Q: What does r2SCAN give for NiAs-type TiTe?
A: The density of states N(E) averaged over approximately EF ± 0.2 eV is 0.674 states/eV per atom.